We ran PBE0-D3(BJ) on gaseous SnI (remark: spin-orbit coupling is treated only roughly) and found that its Sn-I bond distance, center to ligand is 2.717 Å, its intrinsic atomic orbital partial charge on the central tin is 0.21 e and its Q_Bader of the central Sn is 0.47 e.